First-principles data

When the reaction of BH(CH3)2 with H2 to form BH2CH3 and CH4 in the gas phase is calculated with CCSD(T)//ωB97X-D3(BJ), the ΔHr(T = 298 K) is -4.0 kJ/mol.